Computed values

r²SCAN run on Ga3NSb2 in Cm finished: Γ-point frequency of the computational cell's topmost phonon branch = 593.0 1/cm
LDA run on ZnHg3Se4 in Amm2 finished: Γ-point frequency of the computational cell's topmost phonon branch = 210.3 1/cm, ΔH_mix relative to HgSe (P42/mnm) and ZnSe (P42/mnm) = 18.05 meV per atom